Crystal & Symmetry & Case & Functional & Remark & Result \\
\hline
AlOs & Pm-3m & free-standing [111] nanowire (d = 0.45 nm), 6-atom Al$_{3}$Os$_{3}$ repeat unit & r²SCAN & another spin state competes & electronic density of states at the Fermi energy, N(E$_{F}$) 0.642 states/(eV atom) \\
bare (110)-oriented molybdenum surface & - & Ge atom (bonded to 4 Mo of the surface) of reacted GeCl4 (split into Ge (on Mo) and 4 × Cl (on Mo)), 0.89 nm⁻² coverage & PBEsol ΔSCF on r²SCAN+rVV10 geometries & its lab check passed, but had no case like this; a 3p hole stands in for the 3d one; other products may be lower & Ge 3d5/2 core-level binding energy (CLBE, Fermi-level reference, aligned to one measured peak) 28.08 eV \\
SiO$_{2}$/Si(110) & - & O atom (bonded to 2 Si at 1.62 to 1.66 Å with an angle of 136°; 5.9 Å from the defect's centre; 0.2 Å into the amorphous SiO2 from the interface) at interstitial H (charge -1; 0.3 Å into the Si from the interface) in a stack & r²SCAN ΔSCF on HSE06 geometries & atoms' shifts narrowly missed their lab check; one small model of the interface & ΔE$_{B}$(O 1s) relative to the same atom in the defect-free system -0.22 eV \\
reaction Ti(N(CH3)2)2Cl2* → Ti(N(CH3)2)Cl2* + N(CH3)2* on Al-terminated γ-TiAl(110) precovered with 7.3 Cl per nm² & - & lateral cell area: 1.37 nm² & RPBE//rev-vdW-DF2 & the surface itself rearranges; the layer rearranges into a lower form than its reference; the layer has a lower arrangement that the search missed; counts from the reactant's rearranged layer; the top may be too high, as its layer is in a higher form than the reactant's; the search may have missed a lower arrangement of the layer; may include a further rebuilding of the surface; the layer is metastable; the reactant is unbound in this method, so this means little & activation energy (E$_{a}$) relative to the adsorbed reactant state 2.83 eV \\
TiSi (titanium monosilicide) & Pnma & Re diffusion by exchange with a vacancy, on the Ti site, paired with a V_Ti, axes b < c < a & RPBE on r²SCAN geometries & not checked against measurements; activation energies built on it missed their lab check & migration energy along [010] 3.26 eV; upper bound on the migration barrier for three-dimensional diffusion 3.48 eV; highest transition-state energy among the impurity hops, referenced to the ground-state impurity–vacancy complex 3.26 eV \\
Ge-Ge bond oxidation by aqueous H$_{2}$O$_{2}$ in wet etching of germanium (modeled as a Ge(GeH$_{3}$)$_{2}$(OH)-GeH$_{3}$ cluster) & - & +3 explicit H₂O, c(etchant) = 1 mol/L, stepwise oxidation, alternative to the most favorable path found & PBE0-D3(BJ)/SMD//B3LYP-D4 & this method missed its lab check; ωB97M-V's barriers for Ge and SiGe are far above those from measured etch rates & activation free energy at 25 °C (largest rise from the reactants or any earlier minimum) 153.2 kJ/mol \\
zincblende indium phosphide & F-43m & C-P pair (CP–PIn), charge 0, spin 1/2, about Cs symmetry, nucleus: P with 1 P at 2.37 Å and 3 In at 2.60 to 2.67 Å, 3.8 Å from the atom with the most spin, mean of 2 alike & HSE & - & spin density integrated over the atom's Voronoi cell 0.085 electrons; site-projected net spin of s character (PAW sphere) 0.009 electrons; integrated p spin density inside the atomic PAW sphere 0.034 electrons; d-orbital spin population in the atom's PAW sphere 0.002 electrons \\
bixbyite indium oxide & - & Ga-vacancy pair (GaIn–VIn), 6-fold O-coordinated In site (mean distance 2.19 Å) and 6-fold O-coordinated In site (mean distance 2.19 Å), total magnetic moment 2 μB for q = +1 and 1 μB for q = 0 & HISS & the same atoms are lower as another defect; the host also self-traps holes; from an extrapolated curve; such barriers missed their lab check, and real ones can be far lower & E$_{b}$,p (classical, CC diagram, q = 0 before capture) 0.01 eV \\